Simulation summary

Q: What does rev-vdW-DF2 give for the Ru(CH₂CHCHCH₂)(CO)₃/H₂O process for Ru, Ru(CH₂CHCHCH₂)(CO)₃(g) + 11 H₂O(g) → Ru(s) + 7 CO₂(g) + 14 H₂(g) (remark: this method missed its lab check, putting depositions too far uphill)?
A: The electronic energy change of the reaction, ΔE is 3.63 eV, the Gibbs reaction energy at 200 °C, all gases at 1 bar each is -3.17 eV, the Gibbs reaction energy at 300 °C, all gases at 1 bar each is -4.09 eV and the Gibbs reaction energy at 400 °C, all gases at 1 bar each is -5.03 eV.